First-principles data

When a neutral copper-on-rhodium antisite defect in 3R-CuRhO₂ (supercell of 28 atoms) is calculated with PBE, the total spin moment per cell is 2 μB and the largest single-site spin moment (m_max) is 0.645 μB. When a neutral tin-site vacancy (site 2 of 2) in ordered Cd₀.₅Zn₀.₅SnO₃ in No. 146 (supercell of 40 atoms) is calculated with LDA, the total spin moment per cell is 4 μB and the largest single-site spin moment (m_max) is 0.553 μB. We ran rev-vdW-DF2 on a neutral Cd vacancy in CdH2O2 in P-3m1 (30-atom cell) and found that its total spin moment per cell is 2 μB and its largest single-site spin moment (m_max) is 0.246 μB. When scandium incorporated on the zirconium sublattice in ordered Hf₀.₅Zr₀.₅O₂ in No. 31 (site fraction 1/4) is calculated with r2SCAN (remark: doubtful), the total spin moment per cell is 0.430 μB and the largest single-site spin moment (m_max) is 0.048 μB. We ran PBE on a neutral In vacancy (site 2 of 2) in bixbyite In2O3 in Ia-3 (40-atom cell) and found that its total spin moment per cell is 2.997 μB and its largest single-site spin moment (m_max) is 0.265 μB. When tin incorporated on the phosphorus sublattice (site 1 of 3) in ordered GaP₀.₇₅As₀.₂₅ in No. 160 (site fraction 1/12) is calculated with PBE (remark: doubtful: the moment doesn't fit the electron count, so bands are partly filled on this k-mesh), the total spin moment per cell is 0.555 μB and the largest single-site spin moment (m_max) is 0.086 μB. When Ge substituting for Ga (3-fold site) in FeGa3 in P42/mnm (8.33% Ge) is calculated with PBE, the total spin moment per cell is 0.985 μB and the largest single-site spin moment (m_max) is 0.311 μB. When a neutral silicon-site vacancy in hafnium orthosilicate (HfSiO₄) in No. 65 (supercell of 24 atoms) is calculated with RPBE, the total spin moment per cell is 3.997 μB and the largest single-site spin moment (m_max) is 0.555 μB.